DFT results

- InGaZnO4 in a low-density amorphous state at 5.24 g/cm³, O atom (bonded to 2 Ga and 1 Zn; 2.78 Å from the defect) at interstitial H (charge -1; as a hydroxyl; nearest metals Zn at 2.5 Å, In at 2.7 Å, Zn at 2.7 Å, Ga at 3.0 Å and Zn at 3.2 Å): r²SCAN (remark: not checked against measurements; a learned potential made the glass; metals trap two of the electrons, and in HSE06 such forms are almost never as stable as charge +1; includes a lasting rearrangement of the glass; without the cell's charged background, about 0.2 eV higher per unit of positive charge; with the core hole its sign may differ) initial-state O 1s core-level binding energy shift relative to the O average in the defect-free film 0.09 eV, initial-state O 1s core-level binding energy shift relative to the same atom in the defect-free structure 0.04 eV